DFT results

With r²SCAN, we obtain for La₂BCO₂ (space group No. 107) a density of 5.20 g/cm³, an energy above competing phases of 580 meV/atom and a cohesive energy of 6.25 eV/atom. With r²SCAN, we obtain for CsAg₂F₇ (space group No. 15) a density of 4.51 g/cm³, an energy above competing phases of -11 meV/atom and a cohesive energy of 2.89 eV/atom. With r²SCAN, we obtain for CsCu₃S₂ (space group No. 164) a density of 3.93 g/cm³, an energy above competing phases of -36 meV/atom and a cohesive energy of 3.67 eV/atom. Calculations on PbTeO3 (space group P41) with r²SCAN yield a density of 7.36 g/cm³, an energy above competing phases of -10 meV/atom and a cohesive energy of 3.94 eV/atom. In the lab, PbTeO3 (plumbotellurite, α, orthorhombic) shows a density of 7.2 g/cm³. Calculations on LiFeAs (lithium iron arsenide) (space group No. 119) with r²SCAN yield a density of 4.66 g/cm³, an energy above competing phases of 201 meV/atom, a cohesive energy of 3.33 eV/atom and a states at Fermi level of 0.42 per eV per atom. Calculations on Ca(OH)Cl·5H₂O (space group No. 5) with r²SCAN yield a density of 1.95 g/cm³, an energy above competing phases of 34 meV/atom and a cohesive energy of 3.71 eV/atom. With GGA-PBE, we obtain for PtBe₁₂ (space group No. 139) a density of 4.59 g/cm³, an energy above competing phases of 119 meV/atom, a cohesive energy of 3.96 eV/atom and a states at Fermi level of 0.13 per eV per atom. As measured, it has a density of 4.521 g/cm³ (X-ray density). With r²SCAN, we obtain for Sr₂Mg₂Mn₂Sn₃ (space group No. 107) a density of 4.65 g/cm³, an energy above competing phases of 38 meV/atom, a cohesive energy of 3.02 eV/atom and a states at Fermi level of 0.02 per eV per atom.